Calculations on the reaction MoCl5 → MoCl4* + Cl* at a full inhibitor layer of pyrrole (bound by pyrrole → C4H4N* + ½ H2; 3.9 per nm²), less one molecule per cell, on clean TiN(100) surface (surface cell area 1.78 nm², p = 10 Pa) with transition-state theory on rev-vdW-DF2//r²SCAN+rVV10 (remark: not checked against measurements; from a constrained structure, not a true saddle; the inhibitors move aside, over an unknown barrier; with estimated vibrations) yield a log10 of the reverse rate constant in s⁻¹ (400 °C) of 9.7 and a log10 of the forward rate per site in s⁻¹, ignoring the reverse reaction (400 °C) of 4.1.
With HSE06, we obtain for oxygen vacancy in low-density amorphous InGaZnO₄ (5.53 g/cm³) (electron chemical potential at the CBM, 32 sampled sites that can bind excess electrons) (remark: a learned potential made the glass; not checked against measurements) a share of sites whose stable charge is 0 of 62 % and a share of sites whose stable charge is +2 of 38 %.
Calculations on an m-HfO₂ (010) slab in vacuum (P21/c, 6 cation layers) (bare slab subjected to a biaxial strain of -3%) with r²SCAN+rVV10 (remark: not checked against measurements; the k-mesh can miss a band edge) yield an electron affinity (from the bulk band edge, mean of both faces) of 3.77 eV.
With GGA-PBEsol, we obtain for Pca21-phase HfO₂ doped with 6.25% La and 6.25% Gd (cation-site basis) and containing 3.12% compensating O vacancies (O-site basis) (no applied stress, one SQS realization with cell contents Hf₂₈La₂Gd₂O₆₂) (remark: not checked against measurements) a Hill bulk modulus of 207 GPa and a Hill shear modulus of 84 GPa.
Calculations on the reaction C6H13S* + H2 → HexSH + H* at a full inhibitor layer of hexanethiol (bound by HexSH → C6H13S* + ½ H2; 6.1 per nm²) on clean (110) facet of W (in-plane cell area 1.48 nm²) with optB88-vdW//r²SCAN+rVV10 (remark: r2SCAN+rVV10 missed its lab check on layers' densities and losses; the reference surface relaxed to a lower form) yield a reaction energy (from the separated reactants to the separated products) of 2.25 eV.
With RPBE//r²SCAN+rVV10, we obtain for the removal of one surface atom as RuF5(g) on F-adsorbed Ru(0001) (θ = 15.9 F/nm², initially adsorbate-free surface) (0.76 nm² slab cell) (remark: not checked against measurements; an upper bound) a removal energy (at the easiest site found, with any ligands taken from the surface) of 0.45 eV.
Calculations on a C vacancy near the interface of SiO2 on 4H-SiC(11-20) (4H-SiC region, 6.8 Å from interface no. 2, 4 Si in the site's first coordination shell) with TASK (remark: one site in one model; shallow levels aren't counted) yield a stable charge with the Fermi level at the VBM of 4H-SiC of 2 e and a stable charge with the Fermi level at the CBM of 4H-SiC of -2 e.
Calculations on the aqueous conversion of [Co(C2O4)(H2O)4]⁺ (octahedral, singlet, ligand bound by 2 carboxyl O) to [Co(C2HO4)(OH)(H2O)3]⁺ (octahedral, quintet, ligand bound by 2 carboxyl O, protonated at carboxyl O) (balanced by liquid water; ligand, in any protonation state: oxalate) with r²SCAN-D4/SMD//B3LYP-D4 with no outer waters (remark: not checked against measurements) yield a standard Gibbs energy change at 25 °C of 46.0 kJ/mol.
With HSE06 ΔSCF on r²SCAN+rVV10 geometries, we obtain for a Ta atom (bonded to 5 F, and to O of the surface) of intact adsorbed TaF5 on hydroxylated α-Al2O3(0001), with 15.3 bridging OH per nm² (coverage 0.73 per nm²) (remark: not checked against measurements; a bond of the surface opens; less sure, as electrons probably drifted into a level that the hole pulls down; less sure for a transition metal in a compound) a core-level Ta 4f7/2 binding-energy shift (relative to Ta bonded to 5 F in gaseous TaF5) of -3.16 eV.
With r²SCAN, we obtain for HfO₂:Si (non-polar orthorhombic, Pbcn) with Si at 6.25% of cation sites and 1.56% uncompensated vacancies on the O sites (no applied stress, one SQS realization with cell contents Hf₃₀Si₂O₆₃) (remark: not checked against measurements) a calculated band gap (counting any defect levels) of 2.08 eV.
With transition-state theory on optB88-vdW//r²SCAN+rVV10, we obtain for the reaction [C6H4N3]* + MoCl5 → Cl* + [C6H4N3]MoCl4 at a full inhibitor layer of benzotriazole (bound by benzotriazole + OH* → C6H4N3* + H2O; 2.1 per nm²) on amorphous SiO₂ with 4.1×10¹⁴ OH/cm² (surface cell area 1.45 nm², p = 10 Pa) (remark: not checked against measurements; from a constrained structure, not a true saddle; one patch of a glass that a learned potential made; the slab has a lower form; with estimated vibrations) a log10 of the net rate per site in s⁻¹, ignoring competing reactions (250 °C) of -9.4, a log10 of the net rate per site in s⁻¹, ignoring competing reactions (400 °C) of -7.5 and a log10 of the net rate per site in s⁻¹, ignoring competing reactions (550 °C) of -6.2.
With CCSD(T)//PBE0-D3(BJ), we obtain for the gas-phase reaction TeI → Te + I (remark: spin-orbit coupling is treated only roughly) a bond dissociation enthalpy at 298 K of 171.9 kJ/mol.
Calculations on the reaction N2H4* → 2 NH2* on Mo(110) precovered with 2.3 (Cp) per nm² (1.75 nm² cell) with rev-vdW-DF2 (remark: this method missed its lab check on clean surfaces' barriers) yield an activation barrier from the adsorbed reactant of 0.21 eV and a reverse activation barrier from the separately adsorbed products of 3.05 eV.
Calculations on N2 adsorbed on Co/Si-terminated CoSi(100) precovered with 9.4 SiCl per nm² (1.17 nm² cell) with RPBE//rev-vdW-DF2 (remark: the same calculation in rev-vdW-DF2 missed its lab check on clean surfaces) yield an adsorption energy (negative if bound) of 0.03 eV.
Calculations on the aqueous conversion of [Al(C6H5O2)(H2O)4]²⁺ (octahedral, singlet, ligand bound by 1 phenolic O and 1 phenolic OH, protonated at coordinated phenolic O) to [Al(C6H5O2)(H2O)5]²⁺ (octahedral, singlet, ligand bound by 1 phenolic O, protonated at phenolic O) (balanced by liquid water; ligand, in any protonation state: catecholate) with r²SCAN-D4/SMD//B3LYP-D4 with no outer waters (remark: not checked against measurements) yield a standard Gibbs energy change at 25 °C of 4.2 kJ/mol.
Calculations on the reaction Si2H6* + Br* → SiH3SiH2* + HBr* on Si-terminated ZrSi2(021) (axes c < a < b) with harmonic transition-state theory on optB88-vdW//rev-vdW-DF2 (remark: the same calculation in rev-vdW-DF2 missed its lab check on barriers; probably too high; only an estimate, as no saddle converged) yield a log10 of the backward rate constant in s⁻¹ (300 °C, per site at unit coverages) of 11.4.
With GGA-PBEsol, we obtain for Te on C's site in 3C-SiC [F-43m] (charge +2) an on-site force constant of Te (in any direction) of 24.0 eV/Å².
Calculations on SiClI₃ surface species on a NbSi₂(10-12) slab with silicon termination with detailed balance with unit sticking on rev-vdW-DF2 (remark: this method missed its lab check on binding energies) yield a log10 of the desorption rate constant in s⁻¹ (200 °C) of 8.9, a log10 of the desorption rate constant in s⁻¹ (300 °C) of 10.3 and a log10 of the desorption rate constant in s⁻¹ (400 °C) of 11.2.
Calculations on an O atom (neighbours In at 2.08 Å (which has 5 O), Ga at 2.11 Å (5 O), In at 2.18 Å (5 O), In at 2.25 Å (6 O)) in non-crystalline In–Ga–Zn oxide with [In]:[Ga]:[Zn] = 2:1:2 (quenched, defect-free, sample ID 3) with r²SCAN ΔSCF (remark: not checked against measurements; a learned potential made the glass) yield a core-level O 1s binding-energy shift (relative to its element's mean in the defect-free film) of -0.17 eV.
Calculations on the reaction SiHCl3(g) → SiHCl2* + Cl* (dissociative adsorption) at the two atoms of one dimer (bare Ge and bare Ge) on H-passivated Si₀.₅Ge₀.₅(001)-2×1, except at the reaction site, pseudomorphic to Si with −2.0% in-plane strain (in-plane supercell area 2.36 nm²) with transition-state theory on RPBE//r²SCAN+rVV10 (remark: r2SCAN+rVV10 missed its lab check on barriers; one random arrangement of the alloy) yield a log10 of the rate of crossing the barrier in s⁻¹ (from the gas at 1 Torr, per free site, 400 °C) of -5.2, a log10 of the rate of crossing the barrier in s⁻¹ (from the gas at 1 Torr, per free site, 600 °C) of -3.7, a log10 of the rate of crossing the barrier in s⁻¹ (from the gas at 1 Torr, per free site, 800 °C) of -2.8 and a log10 of the rate of crossing the barrier in s⁻¹ (from the gas at 1 Torr, per free site, 1000 °C) of -2.1.
With RPBE//rev-vdW-DF2, we obtain for CH₃CC surface species on a TaSi₂(10-12) slab with silicon termination (remark: the same calculation in rev-vdW-DF2 missed its lab check) a formation energy (against CH4(g) and H2(g)) of 3.60 eV.
With r²SCAN, we obtain for an O atom (bonded to 4 In; 3.26 Å from the defect) at interstitial H (charge -1; as H on metal; nearest metals In at 1.9 Å, In at 2.0 Å, Ga at 2.6 Å, Ga at 3.1 Å and In at 3.1 Å) in amorphous In-Ga-Zn oxide (In:Ga:Zn = 2:2:1) (remark: such values missed their lab check; a learned potential made the glass; usually not the lowest form at this charge) a quadrupole coupling C_Q of ¹⁷O of 2.55 MHz and a field-gradient asymmetry η of 0.67.
With RPBE-D3//r²SCAN+rVV10, we obtain for Cl₂ on hydroxylated h-La₂O₃(0001) (10.0 OH/nm²) (coverage 0.83 per nm², reacted: split into 2 × Cl (on La), 1 Cl-Cl bond opened) (remark: not checked against measurements; one of several forms of this termination; the surface is metastable, as it has a lower form; other products may be lower) a reactive adsorption energy from the gas (negative if exothermic) of -1.58 eV.
Calculations on gaseous Zr(OEt) (name: ethoxozirconium) with binary-encounter-Bethe (BEB) theory on Hartree-Fock orbitals with an ωB97M-V threshold (remark: not checked against measurements; Hartree-Fock's electronic state may differ from DFT's) yield a total electron-impact ionization cross section at 50 eV of 12.4 Å², a total electron-impact ionization cross section at 70 eV of 12.6 Å², a total electron-impact ionization cross section at 100 eV of 12.0 Å², a total electron-impact ionization cross section at 200 eV of 9.34 Å², a total electron-impact ionization cross section at 500 eV of 5.45 Å² and a total electron-impact ionization cross section at 1000 eV of 3.30 Å².
With HSE06 on r²SCAN+rVV10 geometries, we obtain for La,F-codoped polar orthorhombic Hf₀.₅Zr₀.₅O₂ (Pca2₁) with La on 6.25% of cation sites and F on 3.12% of anion sites (fully relaxed, one Hf₁₅Zr₁₅La₂O₆₂F₂ SQS, lowest unconstrained polarization switching pathway found for 32 f.u.) (remark: the saddle is unconfirmed) a calculated band gap (at the transition state) of 5.84 eV.
Calculations on gaseous OsBr4⁻ (quartet, anion of: osmium tetrabromide) with ωB97X-D3(BJ) yield a Hirshfeld charge on the Os atom of 0.12 e, a Hirshfeld charge on each Br atom of -0.28 e, a Hirshfeld spin population on the Os atom of 2.39 and a Hirshfeld spin population on each Br atom of 0.15.
Calculations on a C atom (bonded to 3 H and N; one of 6 alike) of intact adsorbed SiH(NMe2)3 on uncovered (111) face of rhodium (areal coverage of 1.01 per square nanometer) with RPBE ΔSCF on r²SCAN+rVV10 geometries (remark: its lab check passed, but had no case like this; partly dissociated, with a bond stretched by over 18%; at best metastable, as a reacted form is lower) yield a core-level C 1s binding energy (from the Fermi level, calibrated to one measured line) of 284.90 eV.
With r²SCAN, we obtain for an O atom (bonded to 2 In, 1 Ga and 1 Zn at 1.88 to 2.21 Å) in amorphous In-Ga-Zn oxide (In:Ga:Zn = 4:2:3) (defect-free, quenched sample 4) (remark: such values missed their lab check; a learned potential made the glass) a quadrupole coupling C_Q of ¹⁷O of -1.62 MHz and a field-gradient asymmetry η of 0.54.
With scalar-relativistic ωB97M-V, we obtain for a single gas-phase pair of neutral Cr and Y atoms (zero of energy at infinitely separated atoms, lowest electronic state obtained) (remark: not checked against measurements) an interaction energy (0.25 Å apart) of 9692.7 eV, an interaction energy (0.3 Å apart) of 6430.7 eV, an interaction energy (0.35 Å apart) of 4318.2 eV, an interaction energy (0.4 Å apart) of 2972.8 eV, an interaction energy (0.45 Å apart) of 2129.5 eV and an interaction energy (0.5 Å apart) of 1565.5 eV.
Calculations on the gas-phase reaction Sn(OiPr)4 + H2S → Sn(OiPr)3(SH) + iPrOH with ωB97M(2)//PBE0-D3(BJ) (remark: not checked against measurements) yield a reaction enthalpy at 298 K of -27.6 kJ/mol.
With LDA, we obtain for a WS₂/MoS₂/WS₂ trilayer with AbA BcB AbA stacking (bottom to top) (site letters run upward, cations lowercase and anions uppercase, layers constrained to equal in-plane lattice constants) (remark: not checked against measurements; the LDA lacks long-range dispersion) an interlayer binding energy (per interface) of 12.57 meV/Å².
Calculations on the gas-phase dissociative ionization e⁻ + CH2=C=O → CHCO⁺ + H + 2 e⁻ (parent molecule: ketene) with ωB97M-V//ωB97X-D3(BJ) yield a thermochemical threshold energy at 0 K of 14.32 eV.